{"compound": "free-standing (010) slab of nonpolar orthorhombic (Pbcn) HfO2 with 5 cation layers", "system": "4.9 x 5.7 x 5.2 Å reference cell for hkl, uncovered surfaces", "method": "HSE06 on r²SCAN+rVV10 geometries", "remark": "not checked against measurements", "surface energy (mean of both faces) [J/m2]": 1.41, "energy relative to the bulk monoclinic (P21/c) phase [meV per cation]": 515.5, "energy of the crystal that it was cut from relative to the bulk monoclinic (P21/c) phase [meV per cation]": 65.5, "magnitude of the difference between its faces' vacuum levels [eV]": 0.01}
{"compound": "a free-standing (-101) film of 8 cation layers cut from monoclinic (P21/c) ZrO2", "system": "with 4 H2O taken up on each face per 35 Å² cell", "method": "PBEsol on r²SCAN+rVV10 geometries", "remark": "the same calculation in r2SCAN+rVV10 missed its lab check", "surface energy (mean of both faces, relative to the crystal and free H2O at 0 K) [J/m2]": -0.65, "energy change from the bare film (per H2O taken up, negative if favorable) [eV]": -1.101}